Computed values

Q: What does r2SCAN give for V2Ru5Ir (#8)?
A: The number of electrons in occupied 3d states per V atom is 3.8, the occupied V 3d band center relative to the Fermi level is -2.12 eV, the number of electrons in occupied 4d states per Ru atom is 7.2, the occupied Ru 4d band center relative to the Fermi level is -2.98 eV, the number of electrons in occupied 5d states per Ir atom is 7.8 and the occupied Ir 5d band center relative to the Fermi level is -3.87 eV.

Task: estimate the r2SCAN+U result for CoRuO4 (I41md).
Answer: number of electrons in occupied 3d states per Co atom 7.1, occupied Co 3d band center relative to the Fermi level -3.01 eV, number of electrons in occupied 4d states per Ru atom 5.7, occupied Ru 4d band center relative to the Fermi level -3.82 eV, number of electrons in occupied 2p states per O atom 4.8 and occupied O 2p band center relative to the Fermi level -4.35 eV

Q: What does r2SCAN+U give for NiMn2Fe3(PO4)6 (#1)?
A: The number of electrons in occupied 3d states per Ni atom is 8.0, the barycentre of the filled part of the Ni 3d band referenced to the valence band edge Ev is -3.08 eV, the number of electrons in occupied 3d states per Mn atom is 4.9, the barycentre of the filled part of the Mn 3d band referenced to the valence band edge Ev is -3.83 eV, the number of electrons in occupied 3d states per Fe atom is 5.6 and the barycentre of the filled part of the Fe 3d band referenced to the valence band edge Ev is -5.78 eV.

Task: estimate the r2SCAN result for Ba2RhPt3Ga4 (#115).
Answer: number of electrons in occupied 5p states per Ba atom 5.9, occupied Ba 5p band center relative to the Fermi level -13.26 eV, number of electrons in occupied 4d states per Rh atom 8.5, occupied Rh 4d band center relative to the Fermi level -2.30 eV, number of electrons in occupied 5d states per Pt atom 9.1 and occupied Pt 5d band center relative to the Fermi level -3.45 eV

Q: What does r2SCAN give for La2RhIrGe2 (#26)?
A: The number of electrons in occupied 5d states per La atom is 2.2, the occupied La 5d band center relative to the Fermi level is -2.66 eV, the number of electrons in occupied 4f states per La atom is 0.2, the occupied La 4f band center relative to the Fermi level is -1.92 eV, the number of electrons in occupied 4d states per Rh atom is 8.3 and the occupied Rh 4d band center relative to the Fermi level is -2.43 eV.

Q: What does r2SCAN give for Ca2TiRh4As3 (P-4m2)?
A: The number of electrons in occupied 3d states per Ti atom is 2.8, the occupied Ti 3d band center relative to the Fermi level is -2.28 eV, the number of electrons in occupied 4d states per Rh atom is 8.4, the occupied Rh 4d band center relative to the Fermi level is -2.94 eV, the number of electrons in occupied 4s states per As atom is 1.6 and the occupied As 4s band center relative to the Fermi level is -12.13 eV.

Task: estimate the r2SCAN+rVV10 result for Ho6CoTe2 (#189).
Answer: number of electrons in occupied 5d states per Ho atom 2.2, occupied Ho 5d band center relative to the Fermi level -1.77 eV, number of electrons in occupied 3d states per Co atom 7.9, occupied Co 3d band center relative to the Fermi level -1.83 eV, number of electrons in occupied 5s states per Te atom 1.6 and occupied Te 5s band center relative to the Fermi level -12.66 eV

Task: estimate the r2SCAN result for Ca2NiRhSn2 (#26).
Answer: number of electrons in occupied 3d states per Ni atom 9.0, occupied Ni 3d band center relative to the Fermi level -1.48 eV, number of electrons in occupied 4d states per Rh atom 8.7, occupied Rh 4d band center relative to the Fermi level -2.06 eV, number of electrons in occupied 5s states per Sn atom 1.6 and occupied Sn 5s band center relative to the Fermi level -7.61 eV

Task: estimate the r2SCAN result for La8RuRh2Ir (#10).
Answer: number of electrons in occupied 4d states per Rh atom 8.3, occupied Rh 4d band center relative to the Fermi level -2.86 eV, number of electrons in occupied 5d states per Ir atom 8.0 and occupied Ir 5d band center relative to the Fermi level -3.00 eV

Q: What does r2SCAN give for Ti4PtC2 (#63)?
A: The number of electrons in occupied 3d states per Ti atom is 2.8, the occupied Ti 3d band center relative to the Fermi level is -2.38 eV, the number of electrons in occupied 5d states per Pt atom is 8.8, the occupied Pt 5d band center relative to the Fermi level is -4.29 eV, the number of electrons in occupied 2p states per C atom is 3.4 and the occupied C 2p band center relative to the Fermi level is -3.21 eV.

Task: estimate the r2SCAN result for CaGa2O4 (#14).
Answer: number of electrons in occupied 4s states per Ga atom 0.5, barycentre of the filled part of the Ga 4s band referenced to the valence band edge Ev -4.95 eV, number of electrons in occupied 4p states per Ga atom 0.8, barycentre of the filled part of the Ga 4p band referenced to the valence band edge Ev -2.88 eV, number of electrons in occupied 2p states per O atom 5.1 and barycentre of the filled part of the O 2p band referenced to the valence band edge Ev -1.67 eV

Task: estimate the r2SCAN result for LaNi4In6 (I-42m).
Answer: number of electrons in occupied 5d states per La atom 2.4, occupied La 5d band center relative to the Fermi level -2.43 eV, number of electrons in occupied 4f states per La atom 0.2, occupied La 4f band center relative to the Fermi level -1.41 eV, number of electrons in occupied 3d states per Ni atom 8.9 and occupied Ni 3d band center relative to the Fermi level -1.76 eV

Q: What does r2SCAN give for CrRh3 (#59)?
A: The number of electrons in occupied 3d states per Cr atom is 4.9, the occupied Cr 3d band center relative to the Fermi level is -2.25 eV, the number of electrons in occupied 4d states per Rh atom is 8.2 and the occupied Rh 4d band center relative to the Fermi level is -3.18 eV.

Q: What does r2SCAN give for La6CoCu2 (#14)?
A: The number of electrons in occupied 3d states per Cu atom is 9.6 and the occupied Cu 3d band center relative to the Fermi level is -3.26 eV.

Task: estimate the r2SCAN+rVV10 result for ordered Ca3Sb0.5As1.5 (#36).
Answer: number of electrons in occupied 4p states per As atom 5.0 and barycentre of the filled part of the As 4p band referenced to the valence band edge Ev -1.63 eV

Q: What does r2SCAN give for Nb2NiOsSn2 (I-42d)?
A: The number of electrons in occupied 5s states per Sn atom is 1.3, the barycentre of the filled part of the Sn 5s band referenced to the valence band edge Ev is -8.02 eV, the number of electrons in occupied 5p states per Sn atom is 2.9 and the barycentre of the filled part of the Sn 5p band referenced to the valence band edge Ev is -3.02 eV.

Q: What does r2SCAN give for CsTl2RhF6 (#14)?
A: The number of electrons in occupied 5p states per Cs atom is 5.9, the barycentre of the filled part of the Cs 5p band referenced to the valence band edge Ev is -7.45 eV, the number of electrons in occupied 6s states per Tl atom is 1.9, the barycentre of the filled part of the Tl 6s band referenced to the valence band edge Ev is -3.44 eV, the number of electrons in occupied 6p states per Tl atom is 0.4 and the barycentre of the filled part of the Tl 6p band referenced to the valence band edge Ev is -4.26 eV.

Q: What does r2SCAN give for Mg7InGa5 (#44)?
A: The number of electrons in occupied 5s states per In atom is 1.7, the occupied In 5s band center relative to the Fermi level is -4.65 eV, the number of electrons in occupied 5p states per In atom is 2.4, the occupied In 5p band center relative to the Fermi level is -2.74 eV, the number of electrons in occupied 4s states per Ga atom is 1.4 and the occupied Ga 4s band center relative to the Fermi level is -6.10 eV.

Q: What does r2SCAN give for Ca3ScAg4 (#123)?
A: The number of electrons in occupied 3d states per Sc atom is 1.9, the occupied Sc 3d band center relative to the Fermi level is -1.67 eV, the number of electrons in occupied 4d states per Ag atom is 9.9 and the occupied Ag 4d band center relative to the Fermi level is -5.13 eV.

Q: What does r2SCAN give for La2PdO5 (I4/m)?
A: The number of electrons in occupied 2p states per O atom is 4.7 and the occupied O 2p band center relative to the Fermi level is -2.16 eV.

Task: estimate the r2SCAN result for SrGe(AsO4)2 (C2/m).
Answer: number of electrons in occupied 4s states per Ge atom 0.6, barycentre of the filled part of the Ge 4s band referenced to the valence band edge Ev -8.72 eV, number of electrons in occupied 4p states per Ge atom 1.0, barycentre of the filled part of the Ge 4p band referenced to the valence band edge Ev -5.70 eV, number of electrons in occupied 4s states per As atom 0.5 and barycentre of the filled part of the As 4s band referenced to the valence band edge Ev -8.66 eV

Q: What does r2SCAN give for ScP3O9 (#9)?
A: The number of electrons in occupied 3d states per Sc atom is 1.1, the barycentre of the filled part of the Sc 3d band referenced to the valence band edge Ev is -3.31 eV, the number of electrons in occupied 3p states per P atom is 1.1, the barycentre of the filled part of the P 3p band referenced to the valence band edge Ev is -5.67 eV, the number of electrons in occupied 2p states per O atom is 5.0 and the barycentre of the filled part of the O 2p band referenced to the valence band edge Ev is -2.77 eV.

Task: estimate the r2SCAN result for Cu6Zn8Al (#148).
Answer: number of electrons in occupied 3d states per Cu atom 9.8, occupied Cu 3d band center relative to the Fermi level -3.48 eV, number of electrons in occupied 3d states per Zn atom 10, occupied Zn 3d band center relative to the Fermi level -7.35 eV, number of electrons in occupied 3p states per Al atom 3.0 and occupied Al 3p band center relative to the Fermi level -3.72 eV

Task: estimate the r2SCAN result for U2W3Si4 (P21/c).
Answer: number of electrons in occupied 6d states per U atom 3.1, occupied U 6d band center relative to the Fermi level -3.56 eV, number of electrons in occupied 5f states per U atom 2.9, occupied U 5f band center relative to the Fermi level -0.82 eV, number of electrons in occupied 5d states per W atom 5.1 and occupied W 5d band center relative to the Fermi level -2.81 eV

Task: estimate the r2SCAN+rVV10 result for Zn(C2NF3)2(AsF6)2 (#14).
Answer: number of electrons in occupied 3d states per Zn atom 9.9, barycentre of the filled part of the Zn 3d band referenced to the valence band edge Ev -2.69 eV, number of electrons in occupied 2p states per C atom 2.0, barycentre of the filled part of the C 2p band referenced to the valence band edge Ev -5.03 eV, number of electrons in occupied 4s states per As atom 0.6 and barycentre of the filled part of the As 4s band referenced to the valence band edge Ev -8.54 eV

Q: What does r2SCAN+U give for MnTaV2O8 (Cmmm)?
A: The number of electrons in occupied 3d states per Mn atom is 4.9, the barycentre of the filled part of the Mn 3d band referenced to the valence band edge Ev is -4.27 eV, the number of electrons in occupied 5d states per Ta atom is 2.2, the barycentre of the filled part of the Ta 5d band referenced to the valence band edge Ev is -5.40 eV, the number of electrons in occupied 3d states per V atom is 2.9 and the barycentre of the filled part of the V 3d band referenced to the valence band edge Ev is -3.55 eV.

Q: What does r2SCAN give for Sc8InGa2 (Immm)?
A: The number of electrons in occupied 3d states per Sc atom is 1.8, the occupied Sc 3d band center relative to the Fermi level is -1.13 eV, the number of electrons in occupied 5s states per In atom is 1.2, the occupied In 5s band center relative to the Fermi level is -6.03 eV, the number of electrons in occupied 5p states per In atom is 3.0 and the occupied In 5p band center relative to the Fermi level is -1.97 eV.

Q: What does r2SCAN give for Rb2PbBe2F8 (R-3m)?
A: The number of electrons in occupied 4p states per Rb atom is 6.0, the barycentre of the filled part of the Rb 4p band referenced to the valence band edge Ev is -7.23 eV, the number of electrons in occupied 6s states per Pb atom is 1.9, the barycentre of the filled part of the Pb 6s band referenced to the valence band edge Ev is -3.94 eV, the number of electrons in occupied 6p states per Pb atom is 0.6 and the barycentre of the filled part of the Pb 6p band referenced to the valence band edge Ev is -2.61 eV.

Task: estimate the r2SCAN result for Y2Au4Al (R-3m).
Answer: number of electrons in occupied 4d states per Y atom 2.1, occupied Y 4d band center relative to the Fermi level -2.99 eV, number of electrons in occupied 5d states per Au atom 9.6, occupied Au 5d band center relative to the Fermi level -5.17 eV, number of electrons in occupied 3p states per Al atom 2.6 and occupied Al 3p band center relative to the Fermi level -3.28 eV

Task: estimate the r2SCAN result for Hf5ZrIn6 (#65).
Answer: number of electrons in occupied 5p states per In atom 2.3 and occupied In 5p band center relative to the Fermi level -3.13 eV

Task: estimate the r2SCAN result for Nb2C (#164).
Answer: number of electrons in occupied 4d states per Nb atom 4.0, occupied Nb 4d band center relative to the Fermi level -2.68 eV, number of electrons in occupied 2p states per C atom 3.2 and occupied C 2p band center relative to the Fermi level -4.41 eV

Task: estimate the r2SCAN result for HfNiSb (#216).
Answer: number of electrons in occupied 5d states per Hf atom 3.2, occupied Hf 5d band center relative to the Fermi level -3.66 eV, number of electrons in occupied 3d states per Ni atom 8.9, occupied Ni 3d band center relative to the Fermi level -3.39 eV, number of electrons in occupied 5s states per Sb atom 1.5 and occupied Sb 5s band center relative to the Fermi level -11.59 eV